First-principles data

1. Al(EtCp) adsorbed on Al/Ru-terminated RuAl(110): detailed balance with unit sticking on optB88-vdW//rev-vdW-DF2 (remark: the same calculation in rev-vdW-DF2 missed its lab check on binding energies) log10 of the desorption rate constant in s⁻¹ (200 °C) -15.4, log10 of the desorption rate constant in s⁻¹ (300 °C) -9.6, log10 of the desorption rate constant in s⁻¹ (400 °C) -5.5
2. AlH3* on Al-terminated NiAl(100): detailed balance with unit sticking on RPBE//rev-vdW-DF2 (remark: the same calculation in rev-vdW-DF2 missed its lab check on binding energies) log10 of the desorption rate constant in s⁻¹ (200 °C) -7.5, log10 of the desorption rate constant in s⁻¹ (300 °C) -3.3, log10 of the desorption rate constant in s⁻¹ (400 °C) -0.3
3. AlH3 adsorbed on Al/Cu-terminated θ-CuAl2 (101) slab: detailed balance with unit sticking on r2SCAN+rVV10//rev-vdW-DF2 (remark: the same calculation in rev-vdW-DF2 missed its lab check on binding energies) log10 of the desorption rate constant in s⁻¹ (200 °C) -2.1, log10 of the desorption rate constant in s⁻¹ (300 °C) 1.1, log10 of the desorption rate constant in s⁻¹ (400 °C) 3.3
4. Al(CH3)2F on aluminum-terminated D0₂₃-structured ZrAl3(110): detailed balance with unit sticking on rev-vdW-DF2 (remark: this method missed its lab check on binding energies; some starts fell apart, so it may be short-lived) log10 of the desorption rate constant in s⁻¹ (200 °C) 2.6, log10 of the desorption rate constant in s⁻¹ (300 °C) 5.3, log10 of the desorption rate constant in s⁻¹ (400 °C) 7.1
5. C2H2 adsorbed on Al/Cu-terminated η2-CuAl(001) (axes b < c < a): detailed balance with unit sticking on RPBE//rev-vdW-DF2 (remark: the same calculation in rev-vdW-DF2 missed its lab check on binding energies) log10 of the desorption rate constant in s⁻¹ (200 °C) 0.3, log10 of the desorption rate constant in s⁻¹ (300 °C) 3.1, log10 of the desorption rate constant in s⁻¹ (400 °C) 5.1
6. AlI3 adsorbed on Al-terminated Ni2Al3(10-11): detailed balance with unit sticking on rev-vdW-DF2 (remark: this method missed its lab check on binding energies; some starts fell apart, so it may be short-lived) log10 of the desorption rate constant in s⁻¹ (200 °C) -13.2, log10 of the desorption rate constant in s⁻¹ (300 °C) -8.0, log10 of the desorption rate constant in s⁻¹ (400 °C) -4.3
7. HCOOH adsorbed on the Ir(100) surface: detailed balance with unit sticking on r2SCAN+rVV10//rev-vdW-DF2 (remark: the same calculation in rev-vdW-DF2 missed its lab check on binding energies) log10 of the desorption rate constant in s⁻¹ (200 °C) 5.6, log10 of the desorption rate constant in s⁻¹ (300 °C) 7.4, log10 of the desorption rate constant in s⁻¹ (400 °C) 8.7